Compound, Space group, Functional, Volume [Å³ per atom]
Ga2In2AsSb3, "Pm, monoclinic", SOGGA, 30